r²SCAN gives a substitutional germanium impurity at the phosphorus site (GeP) in Ca4PBr5 (space group C2/m) (1/4 substitution) (remark: doubtful) a computed maximum gap around the Fermi energy of 1.040 eV. HISS gives Zn4HgSeTe4(010) (space group Cm) (4.3 Å slab) an E_vac − E_VBM of 6.19 eV. PET-OMAD-S (machine-learned potential) gives PdIrLa2(110) (space group P4/mmm) (10.1 Å slab) a surface energy σ of 0.74 J/m². r²SCAN gives paramontroseite vanadium dioxide (space group Pnma) a formation energy from the elements of -2.57 eV atom⁻¹. In experiments on VO2 (P21/c), the formation enthalpy is -176 kcal/mol (298 K). r2SCAN+SOC gives SnAuCa4N2(010) (space group Amm2) (5.2 Å slab) a work function of 2.97 eV. r²SCAN gives a substitutional gallium impurity at the tin site (GaSn) (site 1 of 4) in Sn4Pb4S7Se (space group Pm) (1/8 substitution) a computed HOMO-LUMO gap of 0.000 eV. r²SCAN predicts that MnCu2Ni (space group P4/mmm) has an electronic DOS in a window of about ±0.4 eV centered on the Fermi energy of 0.302 states/eV per atom, a spin polarization around the Fermi energy of -10.81 % and a maximum local spin moment of 3.909 Bohr magnetons. r²SCAN gives a neutral Mo vacancy (site 1 of 3) in TaMo3Se4Te4 (space group Cm) (24-atom cell, from the pure elements) (remark: doubtful: it includes the strain energy of another functional's geometry) a formation enthalpy of 3.69 eV.